Calculated properties

## hexagonal Na₂NbH₆ (#189)
DFT (r2SCAN) results
weight fraction released as H₂ in the first step: 0.70 %

## B2 ZrCo, ISPIN = 1
DFT (r2SCAN) results
crystal density: 7.89 g cm⁻³
E_coh: 5.33 eV per atom
Fermi-level density of states: 1.161 per eV per atom
experimental value: ZrCo (Pm-3m): density = 7.7 g/cm³

## tetragonal FeRh₃Al₄ (#123)
DFT (r2SCAN) results
formation energy from the elements: -0.92 eV per atom

## triclinic Li₉V₅Si₂O₁₆ (#2)
r²SCAN+U results
rigidity modulus: 84 GPa
elastic modulus: 207 GPa

## monoclinic AlNbO₄ (#12)
r²SCAN, at 300 K with vibrations results
V(300 K) from r2SCAN with phonon contributions: 11.85 Å3/atom

## TbPtIn5 (P4/mmm)
DFT (r2SCAN) results
crystal density: 9.44 g cm⁻³
energy above the convex hull of competing phases: 23 meV per atom
Fermi-level density of states: 0.38 per eV per atom

## rhombohedral K₂Na₂ZnP₂ (#166)
DFT (r2SCAN) results
rigidity modulus: 9 GPa
elastic modulus: 25 GPa

## tetragonal MnFeIn₂ (#123)
DFT (r2SCAN) results
rigidity modulus: 39 GPa
elastic modulus: 103 GPa